Simulation summary

VPtGe [P21/m] | r²SCAN | lowest optical phonon frequency at Γ (imaginary shown as negative) 99.49 1/cm
SrBi2O4 [C2/m], +2% uniaxial strain along [001], other dimensions held | PET-MAD-S 1.6+D3(BJ) (machine-learned potential) | lowest optical phonon frequency at Γ (imaginary shown as negative) 35.74 1/cm
rutile SnO2 [P42/mnm], +3.6% biaxial strain in the (110) plane | r²SCAN | lowest optical phonon frequency at Γ (imaginary shown as negative) 143.2 1/cm | mean κ_lat (T = 300 K) 25.49 W/(m·K) | in-plane (⊥ c) lattice thermal conductivity at room temperature 22.73 W/(m·K) | lattice contribution to the c-axis thermal conductivity at room temperature 31.03 W/(m·K) | lattice thermal conductivity (κ_xx + κ_yy + κ_zz)/3 at room temperature with one isotope per element 26.39 W/(m·K) [expt.: unstrained SnO2 (P42/mnm): thermal conductivity = 0.302 W/(cm K) (ceramic, 310.5 K, 98 wt% SnO2, bulk density 6.56 g/cm3); unstrained SnO2 (rutile, P42/mnm): thermal conductivity = 55 W/(m K) (in the basal plane); unstrained SnO2 (tetragonal, P42/mnm): thermal conductivity = 51.4 W/(m K) (single crystal, along c, 298 K, laser flash)]
ordered Ge0.125Si0.875 [Cm], -2.4% biaxial strain in the (001) plane | PBEsol+SOC | lowest optical phonon frequency at Γ (imaginary shown as negative) 78.67 1/cm
Ti3Fe2Zn [P4/mmm], at 7.5 GPa | SevenNet-l3i5 (machine-learned potential) | lowest optical phonon frequency at Γ (imaginary shown as negative) 104.5 1/cm
Sc2HfZn [P4/mmm] | rev-vdW-DF2 | lowest optical phonon frequency at Γ (imaginary shown as negative) 106.7 1/cm
CsKLiBi [R3m] | GGA-PBEsol | lowest optical phonon frequency at Γ (imaginary shown as negative) 53.19 1/cm
Hf2ZrSSe5 [P3m1], on the lattice of Hf2TiSSe5 | rVV10 | lowest optical phonon frequency at Γ (imaginary shown as negative) 21.64 1/cm